Computed values

compound & space group & system & method & remark & result \\
\hline
tetragonal MnIr$_8$ & I4/mmm, #139 & (100) slab, top layer a half-occupied layer of MnIr$_2$, then 3 Ir & r2SCAN & - & tensile surface stress averaged over directions 2.6 N/m \\
tantalum palladium selenide Ta$_2$Pd$_3$Se$_8$ & Pbam & Er replacing Pd, site 4g at 0.14 0.28 0 & r2SCAN with HSE06 band edges & - & emission width at 300 K (hole capture at charge 0) 0.24 eV \\
MgO2 & Pa-3 & Cl on O's site & r2SCAN with HSE06 band edges & - & transition level above valence band (+1/0) 2.03 eV; transition level below conduction band (+1/0) 4.33 eV; transition level above valence band (0/-1) 3.39 eV; transition level below conduction band (0/-1) 2.96 eV \\
AgCd2AlS4 & I-42m & (101) surface, ending in half a plane of Ag over S & r2SCAN & - & surface energy 0.50 J/m2 \\
CaSiN2 & Pbca & interstitial N, in the growth that favours it most & r2SCAN with HSE06 band edges & further charges may be stable & formation energy with Fermi level at valence band top (charge -3) 12.44 eV \\
tetragonal Zr$_2$Pt$_2$GaSb & I$\bar{4}$2d, #122 & Zr monovacancy (VZr) & r2SCAN with HSE06 band edges & - & unpaired electrons (charge 0) 2; unpaired electrons (charge -3) 1; unpaired electrons (charge -4) 0.00 \\
triclinic Al$_{17}$O$_{21}$N$_3$ & P1, #1 & native N interstitial (N$_\text{i}$), in the growth that favours it most & r2SCAN with HSE06 band edges & further charges may be stable & formation energy with Fermi level in mid gap 5.82 eV \\
orthorhombic BiO(IO$_3$) & Pca2$_1$, #29 & native Bi interstitial (Bi$_\text{i}$), in equilibrium with the phases into which the crystal would decompose & r2SCAN+rVV10 with HSE06 band edges & - & formation energy with Fermi level at valence band top (charge +3) -0.48 eV; formation energy with Fermi level at valence band top (charge +2) 1.91 eV; formation energy with Fermi level at valence band top (charge +1) 3.10 eV; formation energy with Fermi level at valence band top (charge 0) 5.57 eV; formation energy with Fermi level at valence band top (charge -1) 6.86 eV \\